Computed values

When the reaction HfCl4 → HfCl3* + Cl* on monoclinic HfO₂(001) (aminated, bridging NH₂: 3.8 nm⁻², bridging OH: 3.8 nm⁻²) (1.06 nm² supercell) is calculated with r2SCAN+rVV10 (remark: this method missed its lab check on barriers; a lower path may exist; the slab has a lower form), the activation barrier (from the adsorbed state) is 1.74 eV and the transition-state energy (relative to the separated reactants) is -0.65 eV.